Crystal & Case & Theory & Remark & Result \\
\hline
(0001)-oriented β-Si₃N₄ surface exposing 6.0 Si-H sites/nm² and 6.0 NH sites/nm² & reaction Si-H* + RuCp2 → Si-Ru(C5H5)* + CpH (RuCp2 = bis(cyclopentadienyl)ruthenium), 1.50 nm² cell, gas at 10 Pa & transition-state theory on ωB97M-V//r²SCAN+rVV10 & r2SCAN+rVV10 missed its lab check on sticking probabilities; a lower path may exist & log10 of the net rate per site in s⁻¹ at 150 °C, ignoring competing reactions -28.5; log10 of the net rate per site in s⁻¹ at 250 °C, ignoring competing reactions -23.1; log10 of the net rate per site in s⁻¹ at 350 °C, ignoring competing reactions -19.4; log10 of the net rate per site in s⁻¹ at 450 °C, ignoring competing reactions -16.7 \\
amorphous SiO₂ surface with an OH density of 4.1 nm⁻² & reaction AlH3(NMe3) → AlH3* + NMe3 (AlH3(NMe3) = trihydrido(trimethylamine)aluminium) at a full inhibitor layer of (dimethylamino)trimethylsilane (bound by SiMe3(NMe2) + H* → SiC3H9* + C2H7N; 2.8 per nm²), less one molecule per cell,, 1.45 nm² cell, gas at 10 Pa & transition-state theory on ωB97M-V//r²SCAN+rVV10 & not checked against measurements; from a constrained structure, not a true saddle; one patch of a glass that a learned potential made; the products lie above the transition state; the slab has a lower form; with estimated vibrations & log10 of the net rate per site in s⁻¹ at 150 °C, ignoring competing reactions -1.6; log10 of the net rate per site in s⁻¹ at 250 °C, ignoring competing reactions -0.6; log10 of the net rate per site in s⁻¹ at 350 °C, ignoring competing reactions 0.1 \\
amorphous HfO₂ surface with an OH density of 6.7 nm⁻² & reaction O-H* + Hf(NO3)4 → O-Hf(NO3)3* + HNO3 at a full inhibitor layer of (dimethylamino)trimethylsilane (bound by SiMe3(NMe2) + H* → SiC3H9* + C2H7N; 2.5 per nm²), 1.19 nm² cell, gas at 10 Pa & transition-state theory on rev-vdW-DF2//r²SCAN+rVV10 & not checked against measurements; from a constrained structure, not a true saddle; one patch of a glass that a learned potential made; with estimated vibrations & log10 of the net rate per site in s⁻¹ at 150 °C, ignoring competing reactions -13.1; log10 of the net rate per site in s⁻¹ at 250 °C, ignoring competing reactions -11.3; log10 of the net rate per site in s⁻¹ at 350 °C, ignoring competing reactions -10.1 \\
pristine Si–Co–Si trilayer-terminated CoSi₂(111) & reaction [C6H5N]H* + Hf(NMe2)4 → [C6H5N]Hf(NMe2)3* + HNMe2 (Hf(NMe2)4 = tetrakis(dimethylamido)hafnium) at a full inhibitor layer of aniline (bound by aniline → C6H6N* + H*; 3.6 per nm²), less one molecule per cell,, 1.10 nm² cell, gas at 10 Pa & transition-state theory on rev-vdW-DF2//r²SCAN+rVV10 & not checked against measurements; an unconfirmed saddle; the true top may be higher; with estimated vibrations & log10 of the net rate per site in s⁻¹ at 150 °C, ignoring competing reactions -7.5; log10 of the net rate per site in s⁻¹ at 250 °C, ignoring competing reactions -7.6; log10 of the net rate per site in s⁻¹ at 350 °C, ignoring competing reactions -7.6 \\